RbPb2Cl5 (P21/c): theory against experiment

Band gap. Calculations give 4.63 eV with HSE06, 4.99 eV with B3LYP, on the r²SCAN+rVV10 structure, 3.64 eV with PBE, 3.52 eV with PBEsol, 3.42 eV with LDA, 3.72 eV with revPBE+D3, 4.08 eV with r²SCAN, 3.45 eV with BLYP, 5.34 eV with PBE0, 3.50 eV with vdW-DF2, 4.50 eV with HSEsol, 4.52 eV with HLE17, on the r²SCAN+rVV10 structure, 9.44 eV with LC-ωPBE, on the r²SCAN+rVV10 structure and 3.58 eV with optB86b-vdW. Measurements give 4.83 eV (monoclinic).